HgCdSe₂ (P3m1); r2SCAN; bulk modulus B 51 GPa
Pb₃HgS₃Se (Pm); PBE (remark: doubtful: it includes the strain energy of another functional's geometry); enthalpy of formation -0.4 eV/atom